{"compound": "reaction MoO(acac)2(OH)* → MoO(acac)2* + OH* on Mo(111)", "system": "acac: acetylacetonate", "method": "rev-vdW-DF2", "remark": "this method missed its lab check; close to its periodic image, so may depend on the cell's size", "activation barrier from the adsorbed reactant [eV]": 0.38}
{"compound": "the reaction Ir(hfac)(CO)2* → Ir(CO)2* + hfac* on Ir(111) precovered with 7.4 Si per nm²", "system": "1.61 nm² cell, hfac: hexafluoroacetylacetonate", "method": "optB88-vdW//rev-vdW-DF2", "remark": "the same calculation in rev-vdW-DF2 missed its lab check on clean surfaces' barriers; the surface itself rearranges; only an estimate, as no saddle converged", "activation barrier from the adsorbed reactant [eV]": 1.60}
{"compound": "CH3CH2OH* dissociating to CH3CHOH* + H* on Ru(0001) at 3.1 Me-amd/nm²", "system": "1.59 nm² cell, Me-amd: N,N'-dimethylacetamidinate", "method": "r²SCAN+rVV10//rev-vdW-DF2", "remark": "the same calculation in rev-vdW-DF2 missed its lab check on clean surfaces' barriers", "activation barrier from the adsorbed reactant [eV]": 1.00, "reverse activation barrier from the separately adsorbed products [eV]": 0.77, "energy of the transition state relative to the gas-phase reactant [eV]": 0.41}
{"compound": "the reaction SiCl* → Cl* + Si* on Rh(100)", "method": "r²SCAN+rVV10//rev-vdW-DF2", "remark": "the same calculation in rev-vdW-DF2 missed its lab check", "activation barrier from the adsorbed reactant [eV]": 0.82}